Within optB88-vdW//rev-vdW-DF2, the reaction Rh(MeCp)(chd)* → Rh(cyclo[C(CH2)CHCHCHCH])(chd)* + H* on Rh(111) precovered with 10.2 H per nm² (1.57 nm² cell, chd: 1,3-cyclohexadiene) (remark: the same calculation in rev-vdW-DF2 missed its lab check on clean surfaces' barriers; any barrier to entering the layer is left out) is found to have an E_a,app (from the gas-phase reactant) of -0.73 eV.
Within r²SCAN+rVV10//rev-vdW-DF2, the reaction Mo((CH3)3CN)2(N(CH3)2)2* → Mo(CH3C(CH2)(CH3)N)((CH3)3CN)(N(CH3)2)2* + H* on Si-terminated tetragonal MoSi2(112) precovered with 19.4 Mo per nm² (1.65 nm² cell) (remark: the same calculation in rev-vdW-DF2 missed its lab check on clean surfaces' barriers) is found to have an E_a,app (from the gas-phase reactant) of -6.29 eV.
HCOOH(a) → HCO(a) + OH(a) on Ru(101̄5) precovered with 8.9 × 10¹⁴ CO/cm² (cell cross-section 1.35 nm^2) was studied in optB88-vdW//rev-vdW-DF2 (remark: the same calculation in rev-vdW-DF2 missed its lab check on clean surfaces' barriers; the barrier may be too high, as the path starts above the reactants' lowest state; the layer rearranges into a higher form than its reference, and a lower one may exist; the search may have missed a lower arrangement of the layer; any barrier to entering the layer is left out), where its E_a,app (from the gas-phase reactant) equals 0.22 eV.
Within RPBE//rev-vdW-DF2, the reaction MoO2I2* → MoOI2* + O* on Mo(110) precovered with 10.7 CO per nm² (1.12 nm² cell) (remark: the saddle has no imaginary mode on a rigid slab) is found to have an E_a,app (from the gas-phase reactant) of 2.81 eV and a transition-state energy relative to that on the clean surface, both referenced to the gas phase of 6.45 eV.
Within optB88-vdW//rev-vdW-DF2, the reaction SiH2Cl2* → SiHCl2* + H* on Si-terminated IrSi(011) (axes b < a < c) precovered with 5.1 F per nm² (1.57 nm² cell) (remark: the same calculation in rev-vdW-DF2 missed its lab check on clean surfaces' barriers; any barrier to entering the layer is left out) is found to have an E_a,app (from the gas-phase reactant) of -0.56 eV.
the splitting of surface-bound Ni(CH₂CHCH₂)₂ into surface-bound Ni(CH₂CHCH₂)(CH₂CHCH) and H on the Al/Ni-terminated (110) face of NiAl already carrying 22.4 adsorbed nickel atoms per square nanometer (cell cross-section 0.94 nm^2) was studied in r²SCAN+rVV10//rev-vdW-DF2 (remark: the same calculation in rev-vdW-DF2 missed its lab check on clean surfaces' barriers; the surface itself rearranges; may include the slab's own magnetism), where its E_a,app (from the gas-phase reactant) equals -2.60 eV.
Within RPBE//rev-vdW-DF2, the reaction SiCl4* → SiCl3* + Cl* on Ni/Si-terminated NiSi(111) precovered with 1.9 Me-amd per nm² (1.54 nm² cell, Me-amd: N,N'-dimethylacetamidinate) (remark: the search may have missed a lower arrangement of the layer; the saddle is mainly another motion than the bond's breaking) is found to have an E_a,app (from the gas-phase reactant) of 1.19 eV.
Within RPBE//rev-vdW-DF2, the reaction Ir(hfac)(CO)2* → Ir(hfac)(CO)* + CO* on Ir(111) precovered with 5.6 NH per nm² (1.61 nm² cell, hfac: hexafluoroacetylacetonate) (remark: the layer has a lower arrangement that the search missed; the barrier may be too high, as the path starts above the reactants' lowest state; counts from the reactant's rearranged layer; the top may be too high, as its layer is in a higher form than the reactant's; the search may have missed a lower arrangement of the layer) is found to have an E_a,app (from the gas-phase reactant) of 0.31 eV and a transition-state energy relative to that on the clean surface, both referenced to the gas phase of 0.16 eV.
WOF₄* dissociation into WOF₃* and F* on the Si-terminated (112) surface of tetragonal WSi₂ with 12.1 preadsorbed O atoms per nm² (cell cross-section 1.24 nm^2) was studied in optB88-vdW//rev-vdW-DF2 (remark: the same calculation in rev-vdW-DF2 missed its lab check on clean surfaces' barriers; the barrier may be too high, as the path starts above the reactants' lowest state; the surface itself rearranges; the layer rearranges into a higher form than its reference, and a lower one may exist; may include a further rebuilding of the surface; DFT didn't follow the whole path; an earlier saddle may be higher), where its E_a,app (from the gas-phase reactant) equals 0.26 eV.
Within r²SCAN+rVV10//rev-vdW-DF2, H loss from Si₃H₈* to give SiH₃SiHSiH₃* and H* on the Si-terminated (101̄2) facet of TaSi₂ already carrying 15.7 F adatoms per nm² (cell cross-section 1.53 nm^2) (remark: the same calculation in rev-vdW-DF2 missed its lab check on clean surfaces' barriers; the layer has a lower arrangement that the search missed; the surface itself rearranges; counts from the reactant's rearranged layer; the top may be too high, as its layer is in a higher form than the reactant's; the search may have missed a lower arrangement of the layer; may include a further rebuilding of the surface) is found to have an E_a,app (from the gas-phase reactant) of 0.65 eV.
Within r²SCAN+rVV10//rev-vdW-DF2, the reaction Ru(EtCp)2* → Ru(cyclo[C(CHCH3)CHCHCHCH])(EtCp)* + H* on Al-terminated RuAl(100) precovered with 22.3 Ru per nm² (cell cross-section 1.61 nm^2) (remark: the same calculation in rev-vdW-DF2 missed its lab check on clean surfaces' barriers; may include the slab's own magnetism; the search may have missed a lower arrangement of the layer) is found to have an E_a,app (from the gas-phase reactant) of -5.19 eV.
Within optB88-vdW//rev-vdW-DF2, the splitting of surface-bound AlI₃ into surface-bound AlI₂ and I on the Al/Rh-terminated (110) face of RhAl already carrying 15.8 adsorbed rhodium atoms per square nanometer (cell cross-section 1.01 nm^2) (remark: the same calculation in rev-vdW-DF2 missed its lab check on clean surfaces' barriers; the surface itself rearranges) is found to have an E_a,app (from the gas-phase reactant) of -4.54 eV.
Within optB88-vdW//rev-vdW-DF2, the reaction Al(CH3)2Cl* → Al(CH3)Cl* + CH3* on Al-terminated Al3Ta(110) precovered with 5.7 I per nm² (1.4 nm² cell) (remark: the same calculation in rev-vdW-DF2 missed its lab check on clean surfaces' barriers; the surface itself rearranges; the saddle is mainly another motion than the bond's breaking) is found to have an E_a,app (from the gas-phase reactant) of -0.82 eV.
the reaction Si2H6* → 2 SiH3* on Si-terminated PtSi(011) (axes b < a < c) precovered with 17.7 Pt per nm² (cell cross-section 1.58 nm^2) was studied in r²SCAN+rVV10//rev-vdW-DF2 (remark: the same calculation in rev-vdW-DF2 missed its lab check on clean surfaces' barriers; only an estimate, as no saddle converged; a reactant or product has no intact minimum), where its E_a,app (from the gas-phase reactant) equals -0.42 eV.
the reaction Co(tmeda)Cl2* → Co(CH3N(CH2)CH2CH2N(CH3)CH3)Cl2* + H* on Co/Si-terminated CoSi(100) precovered with 3.8 I per nm² (1.56 nm² cell, tmeda: tetramethylethylenediamine) was studied in RPBE//rev-vdW-DF2 (remark: the search may have missed a lower arrangement of the layer; any barrier to entering the layer is left out), where its E_a,app (from the gas-phase reactant) equals 2.18 eV.
Within r²SCAN+rVV10//rev-vdW-DF2, the elementary step MoO₂Cl₂* → MoO₂Cl* + Cl* on Mo₃Si(110) (Si termination) with CH₃ pre-adsorbed at 7.4 per nm² (cell cross-section 1.35 nm^2) (remark: the same calculation in rev-vdW-DF2 missed its lab check on clean surfaces' barriers; the layer has a lower arrangement that the search missed; the saddle has no imaginary mode on a rigid slab; the surface itself rearranges; the layer rearranges into a higher form than its reference, and a lower one may exist) is found to have an E_a,app (from the gas-phase reactant) of -0.80 eV and a transition-state energy relative to that on the clean surface, both referenced to the gas phase of 2.09 eV.